First-principles data

[DFT-r2SCAN] Sc4Ru2NiGa in R-3m: lattice parameter a = 4.545 Å, unit cell dimension c = 22.34 Å
[MACE-MPA-0 (machine-learned potential)] tetragonal Heusler FeRh2Sn, neutral Fe on the Sn site (Fe_Sn), 32-atom simulation cell, with respect to the elemental phases: defect formation energy = 1.35 eV
[DFT-PBEsol] stannite Cu2CdSiTe4 in I-42m, W substituting for Cu, 10% W: computed max. energy gap near E_F = 0.243 eV, computed highest occupied to lowest unoccupied eigenvalue gap = 0.000 eV
[DFT-r2SCAN] Ca4Ir in I41/amd, (0 0 1) surface, 4.0-Å-thick slab: surface energy per unit area = 0.48 J m⁻²
[r2SCAN+SOC] NbIr in Pmma: density of electronic states g(E) within roughly 0.4 eV on either side of the Fermi level = 0.848 states/eV per atom
[PET-OMat-S (machine-learned potential)] NiCu3Ru5 in Imm2: V/N = 12.9 Å³/atom
[DFT-PBEsol] La4CuZn in P4/mmm, neutral La on the Cu site (La_Cu), 24-atom simulation cell, with respect to the elemental phases: defect formation energy = 0.70 eV
[rSCAN] HfZrO2Se2 in Pmm2: computed max. energy gap near E_F = 1.086 eV, computed highest occupied to lowest unoccupied eigenvalue gap = 1.086 eV
[DFT-PBEsol] Co in P6/mmm, (0001) surface, 5.6-Å-thick slab: surface energy per unit area = 2.64 J m⁻²; vs observed: Co (Fm-3m): mean surface energy 2.282 J/m² (high temperature, near melting point)
[DFT-r2SCAN] Ba2ZnAl7 in P-4m2, neutral Al vacancy (V_Al) (site 1 of 5), 40-site supercell: density of electronic states g(E) within roughly 0.4 eV on either side of the Fermi level = 0.318 states/eV per atom
[DFT-HSE06] MgCu6Al in P-6m2, neutral Cu vacancy (site 2 of 2), 24-atom cell: density of electronic states g(E) within roughly 0.4 eV on either side of the Fermi level = 0.206 states/eV per atom
[mBEEF] MoWOsTe4 in P-1 (remark: doubtful: it includes the strain energy of another functional's geometry): formation energy from the elements = -0.20 eV/atom
[DFT-HSE06] TiCu9In2 in C2/m, neutral Ti on the In site (Ti_In), 36-atom simulation cell, with respect to the elemental phases (remark: doubtful: it includes the strain energy of another functional's geometry): defect formation energy = -0.09 eV
[DFT-r2SCAN] Zr6C2O in Pnnm: lattice parameter a = 5.334 Å, unit-cell parameter b = 5.691 Å, unit cell dimension c = 9.921 Å, density = 6.478 g cm⁻³, mean nearest-neighbor separation = 2.289 Å, smallest interatomic separation = 2.267 Å
[DFT-PBEsol] IrCoGe4 in P4/mmm, (1 0 1) surface, 13.3-Å-thick slab (remark: doubtful: the cells may differ in a second way, such as a distortion that only some of them made, so their differences needn't come from the stated change): surface energy per unit area = 0.97 J m⁻²
[DFT-PBEsol] CaPt3Cu2 in P6/mmm: density of electronic states g(E) within roughly 0.4 eV on either side of the Fermi level = 0.588 states/eV per atom
[vdW-DF2] K2NaNbO4 in I-4, (1 0 0) surface, 8.6-Å-thick slab: electron affinity χ = 1.55 eV
[DFT-HSE06] Ge2Bi2S5 in P-3m1, sheet, 1 layer (remark: doubtful: it includes the strain energy of another functional's geometry): formation energy from the elements = -0.23 eV/atom
[DFT-PBEsol] Cd4Zn3S4Se3 in R3m, neutral Cd vacancy (V_Cd) (site 1 of 4), 42-site supercell (remark: doubtful: the moment doesn't fit the electron count, so bands are partly filled on this k-mesh): cell spin magnetic moment = 0.717 Bohr magnetons, largest local spin magnetic moment μ_spin = 0.096 Bohr magnetons
[DFT-PBEsol] RhNiSi2 in P4mm, Co replacing Ni (Co_Ni), 1 out of 8: energy of substitution = 0.31 eV
[EAM (force field)] TaAu5 in Amm2, (0 1 0) surface, 4.2-Å-thick slab: surface energy per unit area = 1.25 J m⁻²
[DFT-HSE06] YAuSi in Pnma, neutral Si on the Au site (Si_Au), 24-site supercell: density of electronic states g(E) within roughly 0.4 eV on either side of the Fermi level = 0.305 states/eV per atom
[PET-OMat-S (machine-learned potential)] NiCu8Ga6 in R-3: frequency of the lowest Γ-point optical mode (negative values denote imaginary frequencies) = 26.62 cm-1
[DFT-HSE06] 6H-ZnS in P63mc, Cd substituting for Zn (site 1 of 3), 1 in 24: computed max. energy gap near E_F = 3.222 eV, computed highest occupied to lowest unoccupied eigenvalue gap = 3.222 eV; vs observed: undoped ZnS (6H, P63mc): band gap 3.84 eV
[DFT-PBEsol] FrCuO in Cmcm: conduction-band effective mass = 0.58 m_0
[rMS-RPBEl] MgV2Se4 in C2/m, (0 1 0) surface, 5.1-Å-thick slab: electron work function = 4.62 eV
[DFT-PBEsol] LaLuS3 in Pnma: formation energy from the elements = -2.17 eV/atom
[B3PW91] Hf3ZrO8 in P-42m: computed band gap = 5.95 eV
[DFT-HSE06] TaW4N5 in P-6m2, neutral Ta vacancy (V_Ta), 40-site supercell: density of electronic states g(E) within roughly 0.4 eV on either side of the Fermi level = 0.345 states/eV per atom
[DFT-r2SCAN] Sc2Rh5ZnB2 in P4/mbm: density of electronic states g(E) within roughly 0.4 eV on either side of the Fermi level = 0.353 states/eV per atom
[DFT-r2SCAN] Ni7Li4Cu in Pm: density of electronic states g(E) within roughly 0.4 eV on either side of the Fermi level = 0.784 states/eV per atom, spin polarization near E_F = -55.00 %, largest local spin magnetic moment μ_spin = 0.601 Bohr magnetons, enthalpy of mixing ΔH_mix from the Pmm2 end members Ni7Cu5 and Ni7Li5 = -13.17 meV atom⁻¹
[DFT-HSE06] scheelite-type ErVO4: magnetization M = 0.50 μB per atom